Calculated properties

LDA run on gold strontium tin oxide (Au2SrSnO4) (P-3m1), +3.6% isotropic strain within the (10-10) plane finished: mean atomic volume = 16.7 Å³ per atom